First-principles data

[r2SCAN+rVV10 and r2SCAN] BiInS3 [No. 62]: electron Fröhlich coupling constant = 1.13, polaron binding energy for electrons = 32 meV, polaron-renormalized electron effective mass = 0.48 m₀, Fröhlich α (holes) = 1.77, hole-polaron binding energy E_b = 52 meV, h⁺ polaron eff. mass = 1.4 m₀